compound; symmetry; method; result
Sr2HgO2At2; C2/m; r2SCAN+rVV10; "average Bader volume of Sr 19.2 Å^3; average Bader volume of Hg 23.6 Å^3; average Bader volume of O 15.9 Å^3; average Bader volume of At 47.6 Å^3"
Pt3Sc2Si2; Pbam; r2SCAN meta-GGA; "average Bader volume of Sc 10.4 Å^3; average Bader volume of Pt 22.6 Å^3; average Bader volume of Si 11.8 Å^3"
CrCuRh6; P4/mmm; r2SCAN meta-GGA; "average Bader volume of Cr 9.3 Å^3; average Bader volume of Rh 14.6 Å^3; average Bader volume of Cu 10.5 Å^3"
Ag2BBaS4; I-42m; r2SCAN meta-GGA; "average Bader volume of Ag 20.3 Å^3; average Bader volume of Ba 24.5 Å^3; average Bader volume of B 3.7 Å^3; average Bader volume of S 24.0 Å^3"
IrRhScZn; Pmmm; r2SCAN meta-GGA; "average Bader volume of Sc 9.1 Å^3; average Bader volume of Rh 18.2 Å^3; average Bader volume of Ir 20.6 Å^3; average Bader volume of Zn 11.3 Å^3"
In4LaY3; Pmma; r2SCAN meta-GGA; "average Bader volume of La 25.6 Å^3; average Bader volume of Y 18.9 Å^3; average Bader volume of In 34.4 Å^3"
CsCuF6Rh; Imma; r2SCAN+U; "average Bader volume of Cs 37.4 Å^3; average Bader volume of Cu 8.6 Å^3; average Bader volume of Rh 12.0 Å^3; average Bader volume of F 13.9 Å^3"
Co4Cu10MnS20Sn5; I-4; r2SCAN meta-GGA; "average Bader volume of Cu 13.8 Å^3; average Bader volume of Co 12.9 Å^3; average Bader volume of Mn 13.7 Å^3; average Bader volume of Sn 18.6 Å^3; average Bader volume of S 24.4 Å^3"
AsScTi; P4/nmm; r2SCAN meta-GGA; "average Bader volume of Sc 12.1 Å^3; average Bader volume of Ti 13.7 Å^3; average Bader volume of As 27.7 Å^3"
Al3Bi3Y10; P-62m; r2SCAN meta-GGA; "average Bader volume of Y 20.7 Å^3; average Bader volume of Al 39.4 Å^3; average Bader volume of Bi 42.2 Å^3"
FeRh6Ru; P4/mmm; r2SCAN meta-GGA; "average Bader volume of Fe 10.1 Å^3; average Bader volume of Ru 13.3 Å^3; average Bader volume of Rh 14.2 Å^3"
Te4V5; C2/m; r2SCAN meta-GGA; "average Bader volume of V 12.7 Å^3; average Bader volume of Te 33.6 Å^3"